Calculated properties

Formula	System	Theory	Remark	Result
In-Ga-Zn oxide (amorphous, 2:1:3 metal atomic ratio)	O atom (bonded to 1 In, 1 Ga and 1 Zn; 2.20 Å from the defect) at interstitial H (charge -1; as H on metal; nearest metals Zn at 1.6 Å, Zn at 1.7 Å, Ga at 2.5 Å, Zn at 2.5 Å and Ga at 3.0 Å)	LAK on r2SCAN geometries	such values missed their lab check; a learned potential made the glass; usually not the lowest form at this charge	C_Q (e²qQ/h) of ¹⁷O 5.72 MHz
interstitially incorporated Y in amorphous Ta4N	starting positions at the largest voids, after relaxation, mean over sites	PBEsol on r2SCAN geometries	not checked against measurements; a learned potential made the glass	insertion energy relative to bulk Y 1.13 eV
t-phase Hf0.5Zr0.5O2 (P42/nmc) doped with 6.25% Al (cation-site basis) and 3.12% H (anion-site basis)	zero stress, one Hf15Zr15Al2O62H2 special quasirandom structure (SQS)	DFT (PBEsol)	not checked against measurements; the tetragonal cell is distorted, and is tetragonal only on average; the cell is held, and may deform if free	average high-frequency dielectric constant ε∞ 5.22
homogeneous gas-phase protolytic reaction between BCl(OH)2 and H2O producing B(OH)3 and HCl	-	PBE0-D3(BJ)//ωB97X-D3(BJ)	the same calculation in ωB97M-V missed its lab check on activation energies	ΔH‡ (298 K, singlet path, vs. separated reactants) 40.6 kJ mol⁻¹
gas-phase dissociative electron attachment e⁻ + TePhCl → TeCl⁻ + Ph	-	B2GP-PLYP-D3(BJ)//ωB97X-D3(BJ)	not checked against measurements	thermochemical threshold at 0 K 0.51 eV
Cu diffusion along the coincidence interface of Ru(0001) with O-terminated α-quartz SiO2(0001)	13:4 heterointerface supercell, azimuthal angle 13.9°, misfit strain of -0.9% and -0.9% accommodated in SiO2	RPBE	the same calculation in r2SCAN missed its lab check; an idealized interface	activation enthalpy of diffusion in the [2-1-10] direction, including any defect formation enthalpy 1.30 eV; activation enthalpy of diffusion in the [01-10] direction, including any defect formation enthalpy 1.30 eV; minimum activation energy over directions, referenced to bulk diffusion -3.13 eV; segregation-corrected activation energy difference, Qgb + E_seg − Q_bulk (easiest direction) -4.03 eV
bare CoSi2(111), ending in a Si-Co-Si trilayer	ordered monolayer of the amine C12H27N (R-NH2 → RNH2*, R = dodecyl), 4.1 molecules per nm², 2 per cell	rev-vdW-DF2	not checked against measurements; not every molecule is bonded to the surface	reaction energy per molecule relative to the uncoated surface and gas-phase molecules (negative = favorable) -1.68 eV; area-normalized reaction energy with respect to the uncoated substrate and the vapor (negative values favorable) -6.9 eV/nm²
reaction TiCpCl3(g) + 3 SiH3Cl(g) → TiSi2(s) + CpH(g) + SiCl2(g) + 2 H2(g) + 4 HCl(g)	-	CCSD(T) with measured sublimation enthalpies and rev-vdW-DF2's formation energy of the solid	-	ΔrH(298 K) 4.55 eV